Calculated properties

HSE03 predicts that the (001) facet of Y2OS2 [P21/c, No. 14] (6.7 Å thin film) has a conduction band minimum below the vacuum level of 3.24 eV.